DFT results

AlGa4InP6 (space group P3m1) by DFT-r2SCAN => hole effective mass (harmonic mean over directions) 0.330 m_0
ScLuO2BrCl (space group Pmm2) by DFT-r2SCAN (remark: doubtful) => hole effective mass (harmonic mean over directions) 1.015 m_0
GaSbO4 (space group P2/c) by AK13 (remark: doubtful) => hole effective mass (harmonic mean over directions) 6.893 m_0
YLiSSe (space group R3m) by LMBJ => hole effective mass (harmonic mean over directions) 1.046 m_0
Ca2SiO4 (space group Pbam) by DFT-PBEsol => hole effective mass (harmonic mean over directions) 1.864 m_0, Voigt–Reuss–Hill shear modulus 85.52 GPa, VRH Young's modulus 215.4 GPa, polycrystalline Poisson's ratio ν (Hill average) 0.259, polycrystalline longitudinal elastic wave velocity v_l 8.399 km/s [measured: Ca2SiO4 (phase not stated): Young's modulus 140 GPa]
BiTaNa2O6 (space group R3) by DFT (LDA) => hole effective mass (harmonic mean over directions) 3.650 m_0
Cd2In3AlO8 (space group R-3m) by DFT-r2SCAN (remark: doubtful) => hole effective mass (harmonic mean over directions) 1.483 m_0
YLaSe3 (space group Pnma) by DFT-r2SCAN => hole effective mass (harmonic mean over directions) 0.456 m_0
Cd2Mg4Te5Se (space group P1) by DFT-r2SCAN => hole effective mass (harmonic mean over directions) 0.405 m_0, largest normal-mode wavenumber at the simulation cell's Brillouin-zone center 268.1 1/cm, E_mix (ref. Mg2CdTe3 and Mg2CdSe3, both Cc) 12.35 meV atom⁻¹
SnGeSeTe (space group Pmc2_1) by rVV10 => hole effective mass (harmonic mean over directions) 0.499 m_0, Voigt–Reuss–Hill shear modulus 14.46 GPa, VRH Young's modulus 36.57 GPa, polycrystalline Poisson's ratio ν (Hill average) 0.264
Zn2GeSiSbAs3 (space group P1) by DFT-HSE06 => hole effective mass (harmonic mean over directions) 0.151 m_0, E_mix (ref. Zn2GeSiAs4 and Zn2GeSiSb4, both I-4) 17.96 meV atom⁻¹
SrZrP2O8 (space group C2/m) by TM (remark: doubtful) => hole effective mass (harmonic mean over directions) 5.265 m_0
HfZnO3 (space group R3c) by HLE16 => hole effective mass (harmonic mean over directions) 2.090 m_0
Mg2CaTe3 (space group Cmcm) by DFT-PBEsol => hole effective mass (harmonic mean over directions) 0.304 m_0, Voigt–Reuss–Hill shear modulus 9.48 GPa, VRH Young's modulus 26.15 GPa, largest normal-mode wavenumber at the simulation cell's Brillouin-zone center 247.5 1/cm, polycrystalline Poisson's ratio ν (Hill average) 0.379, polycrystalline longitudinal elastic wave velocity v_l 3.539 km/s
KLiZnSe2 (space group I-4m2) by MVS (remark: doubtful) => hole effective mass (harmonic mean over directions) 0.975 m_0
FeLiO6Cl (space group P312) by r2SCAN+rVV10 => hole effective mass (harmonic mean over directions) 1.427 m_0, max. atomic spin moment m_s 1.655 Bohr magnetons